Calculated properties

Crystal  Symmetry  Method  Formation energy [eV/atom]
CsLiWO$_{4}$  I$\bar{4}$, No. 82  DFT-PBE  -2.23